Calculated properties

A Si atom (in Cl4HOSi2; bonded to O, Cl and Si, and to O of the surface) of the adsorbed product of the step O-Si(SiCl3)Cl2* + H2O → O-Si(SiCl3)Cl(OH)* + HCl (earlier: Si2Cl6 binds at O-H and loses Cl as HCl; SiCl3 = trichlorosilyl) on amorphous SiO2 with 4.1 OH groups/nm² (surface concentration Γ = 0.69 nm⁻²) was studied in r2SCAN ΔSCF on r2SCAN+rVV10 geometries (remark: not checked against measurements; one small patch, and a learned potential made the glass; the surface is metastable, as it has a lower form; the product may have lower forms), where its Si 2p3/2 binding energy shift relative to Si bonded to 3 Cl and Si in gas-phase Si2Cl6 equals -1.12 eV, its Si 2p3/2 BE shift due to initial-state effects (ref. Si bound to 3 Cl and Si in Si2Cl6 vapour) equals -0.89 eV and its relaxation contribution to the Si 2p3/2 chemical shift, referenced to silicon bonded to 3 Cl and one Si in the free Si2Cl6 molecule equals -0.23 eV.

A Si atom (in C3H7Cl2Si; bonded to C and 2 Cl, and to O of the surface) of reacted Si(nPr)Cl3 (split into C3H7Cl2Si (on O) and Cl (with no bond to the surface)) on amorphous Al2O3 with 7.2 OH groups/nm² (surface concentration Γ = 0.90 nm⁻²) was studied in r2SCAN ΔSCF on r2SCAN+rVV10 geometries (remark: not checked against measurements; one small patch, and a learned potential made the glass; the surface is metastable, as it has a lower form; other products may be lower), where its core-level Si 2p3/2 binding-energy shift (relative to Si bonded to C and 3 Cl in gaseous Si(nPr)Cl3) equals -0.87 eV, its initial-state part of the Si 2p3/2 shift (relative to Si bonded to C and 3 Cl in gaseous Si(nPr)Cl3) equals -0.20 eV and its final-state (screening) part of the Si 2p3/2 shift (relative to Si bonded to C and 3 Cl in gaseous Si(nPr)Cl3) equals -0.67 eV.